DFT results

Within MS-PBEl, SnGe$_{11}$ in C222 (-1.5% equibiaxial strain in (010)) is found to have a density of states within about 0.4 eV of the Fermi energy of 0.030 states/eV per atom.
Al$_{2}$P$_{4}$N$_{3}$As$_{3}$ in Amm2 was studied in HSE06+D3(BJ) (remark: doubtful), where its density of states within about 0.4 eV of the Fermi energy equals 0.180 states/eV per atom.
Nb10W in C2/m was studied in DFT (PBEsol), where its density of states within about 0.4 eV of the Fermi energy equals 1.289 states/eV per atom.
Within DFT (PBEsol), NbW$_{5}$Mo$_{2}$ in I4/mmm is found to have a density of states within about 0.4 eV of the Fermi energy of 0.465 states/eV per atom.
Within r2SCAN meta-GGA, AgSbH$_{6}$ in P4/mmm (P4/mmm configuration, 33% heteroatomic pairs) is found to have a density of states within about 0.4 eV of the Fermi energy of 0.140 states/eV per atom and a total energy with respect to the Fm$\bar{3}$m-ordered phase of 80.56 meV/atom.
Within DFT (PBEsol), SrRuNi$_{3}$O$_{8}$ in R$\bar{3}$m is found to have a density of states within about 0.4 eV of the Fermi energy of 0.686 states/eV per atom, a spin polarization around the Fermi energy of 1.47 % and a largest on-site spin moment of 0.945 μB.
Within WC, Ir2NiRhAl2 in P4mm (at 5 GPa) is found to have a density of states within about 0.4 eV of the Fermi energy of 0.895 states/eV per atom.
Within AM05, BaVAs2O8 in C2/m (at 15 GPa) is found to have a density of states within about 0.4 eV of the Fermi energy of 0.217 states/eV per atom, a spin polarization around the Fermi energy of 95.91 % and a largest on-site spin moment of 0.925 μB.
Within HSE06 hybrid DFT, RhNiSi$_{3}$Ge in Cm (remark: doubtful: the average over energy may be far from the value at the Fermi level itself, and can even change the other way) is found to have a density of states within about 0.4 eV of the Fermi energy of 0.177 states/eV per atom.
Sn$_{2}$Pb$_{11}$Si in R3m was studied in DFT (PBEsol), where its density of states within about 0.4 eV of the Fermi energy equals 0.283 states/eV per atom.
Within r2SCAN meta-GGA, Pt$_{3}$In$_{2}$ in P6$_{3}$/mmc (strained +5.4% in shear between [0001] and [11$\bar{2}$0]) is found to have a density of states within about 0.4 eV of the Fermi energy of 0.216 states/eV per atom, an E$_{strain}$ of 7.384 meV/atom and a shear stress σ$_{s}$ of 2.295 GPa.
Within r2SCAN meta-GGA, La$_{4}$NbSe$_{2}$S in Fmmm (in the La$_{4}$SbSe$_{2}$S lattice) is found to have a density of states within about 0.4 eV of the Fermi energy of 0.980 states/eV per atom.
Within HSE12s+SOC, Ba$_{3}$Sr$_{3}$Pb$_{2}$SbGe$_{3}$ in C2 is found to have a density of states within about 0.4 eV of the Fermi energy of 0.452 states/eV per atom.
Within r2SCAN meta-GGA, TaVTi$_{2}$Se$_{8}$ in P$\bar{1}$ (in the TaVSn$_{2}$Se$_{8}$ lattice) is found to have a density of states within about 0.4 eV of the Fermi energy of 0.350 states/eV per atom, a spin polarization around the Fermi energy of 49.50 % and a largest on-site spin moment of 1.883 μB.
Nb$_{2}$Sn$_{3}$SSe$_{9}$ in P3m1 (+4.5% equibiaxial strain in (0001)) was studied in r²SCAN+rVV10, where its density of states within about 0.4 eV of the Fermi energy equals 0.360 states/eV per atom, its E$_{strain}$ equals 40.70 meV/atom and its average in-plane normal stress (+ tensile, − compressive) equals 5.588 GPa.
Within BEEF-vdW, La4IrO7 in C2/m is found to have a density of states within about 0.4 eV of the Fermi energy of 0.244 states/eV per atom.
Within HSE06 hybrid DFT, Sr3Ag2Zn2Sb4 in P-3m1 (+4.5% shear strain between [1-100] and [0001]) is found to have a density of states within about 0.4 eV of the Fermi energy of 0.032 states/eV per atom.
Within DFT (PBEsol), FeCoB$_{2}$ in P1 is found to have a density of states within about 0.4 eV of the Fermi energy of 0.713 states/eV per atom, a spin polarization around the Fermi energy of -24.46 %, a largest on-site spin moment of 0.741 μB and a total energy with respect to the Amm2-ordered phase of 5.498 meV/atom.
Within GAM, Mo$_{3}$GaC$_{2}$ in P6$_{3}$/mmc is found to have a density of states within about 0.4 eV of the Fermi energy of 0.681 states/eV per atom.
Within r2SCAN meta-GGA, Ti$_{2}$Ni$_{2}$SiGe in P2$_{1}$/m (at 8 GPa) (remark: doubtful: the average over energy may be far from the value at the Fermi level itself, and can even change the other way) is found to have a density of states within about 0.4 eV of the Fermi energy of 0.449 states/eV per atom.
Within BEEF-vdW, InSbTe$_{4}$ in P$\bar{1}$ is found to have a density of states within about 0.4 eV of the Fermi energy of 0.578 states/eV per atom.
HfTiVTa₂C₅ in Pm ((001) in-plane biaxial strain of +2.4%, no out-of-plane cell relaxation) was studied in HSE06 hybrid DFT, where its density of states within about 0.4 eV of the Fermi energy equals 0.241 states/eV per atom, its E$_{strain}$ equals 26.39 meV/atom and its average in-plane normal stress (+ tensile, − compressive) equals 15.59 GPa.
Zr$_{5}$Ge$_{3}$ in P6$_{3}$/mcm (at 3 GPa) was studied in DFT (PBEsol), where its density of states within about 0.4 eV of the Fermi energy equals 0.521 states/eV per atom.
HfTi$_{2}$Cu$_{4}$Si$_{4}$ in Imm2 ((010) biaxial strain, ε$_{∥}$ = +1%, ε$_{⊥}$ = 0) was studied in DFT (PBEsol), where its density of states within about 0.4 eV of the Fermi energy equals 0.516 states/eV per atom, its E$_{strain}$ equals 2.538 meV/atom and its average in-plane normal stress (+ tensile, − compressive) equals 3.688 GPa.
NbWTe₅ in P2₁/m, no. 11 was studied in HSE06 hybrid DFT, where its density of states within about 0.4 eV of the Fermi energy equals 0.268 states/eV per atom.
Within r2SCAN meta-GGA, Pt$_{5}$Ti$_{2}$Al$_{7}$ in Cmmm (in the Pt$_{5}$Cu$_{2}$Al$_{7}$ lattice) is found to have a density of states within about 0.4 eV of the Fermi energy of 0.520 states/eV per atom.
Within DFT-LDA, CaV$_{2}$O$_{4}$ in Cmcm (remark: not the ground state; doubtful) is found to have a density of states within about 0.4 eV of the Fermi energy of 0.501 states/eV per atom.
Mo$_{2}$NbSnS$_{8}$ in Amm2 (under uniaxial strain of -2.4% in the [001] direction) was studied in r²SCAN+D3(BJ), where its density of states within about 0.4 eV of the Fermi energy equals 0.361 states/eV per atom, its E$_{strain}$ equals 3.971 meV/atom and its applied uniaxial stress (σ > 0 for tension) equals -2.809 GPa.
Within HSEsol, G-phase MnAl$_{12}$ (at 20 GPa) is found to have a density of states within about 0.4 eV of the Fermi energy of 0.159 states/eV per atom.
Zr$_{3}$W$_{3}$C$_{5}$ in Cm (+1% equibiaxial strain in (001)) was studied in rev-vdW-DF2, where its density of states within about 0.4 eV of the Fermi energy equals 0.379 states/eV per atom, its E$_{strain}$ equals 3.300 meV/atom and its average in-plane normal stress (+ tensile, − compressive) equals 4.287 GPa.
SnPTe$_{3}$ in P$\bar{1}$ was studied in r2SCAN meta-GGA, where its density of states within about 0.4 eV of the Fermi energy equals 0.347 states/eV per atom and its total energy with respect to the P21/m-ordered phase equals 8.251 meV/atom.
Nb$_{6}$C$_{5}$S in P$\bar{3}$1m was studied in LDA (VWN), where its density of states within about 0.4 eV of the Fermi energy equals 0.470 states/eV per atom.